First-principles data

- cleavage of SiH2I2* into SiHI2* + H* on a Mo3Si(110) slab terminated by Si and pre-covered by 3.0 CO per nm², 1.35 nm² cell: RPBE//rev-vdW-DF2 (remark: it may split as it lands) activation barrier from the adsorbed reactant 0.12 eV
- monoclinic ZrO2 (P21/c), Si on Zr's site next to Ta on Zr's site, charge 0, spin 1/2, about C1 symmetry, nucleus: O with 3 Zr at 2.07 to 2.17 Å, 2.8 Å from the atom with the most spin: HSE06 hybrid DFT (remark: this charge is never the stable one) net p spin on the atom (in its PAW sphere) 0.011 electrons
- molybdenum (Mo) (Im-3m, no. 229), cleavage along a (100) plane doped with Ag at Mo sites, 2.52 Ag per nm² or 1 per 4 primitive cells of the plane, neutral cell, cut between atomic planes 1.58 Å apart: r2SCAN meta-GGA (remark: r2SCAN probably overstates the clean faces' magnetism) largest atomic magnetic moment (at a rigid opening of 2.2 Å) 0.97 μB, largest atomic magnetic moment (rigidly separated, far apart) 1.12 μB
- sapphire (alumina), Al-site Sc, net spin 0 μB at charge 0 and 1 μB at charge -1: HISS (remark: this method missed its lab check) transition level above valence band (0/-1) 8.20 eV, transition level below conduction band (0/-1) 1.25 eV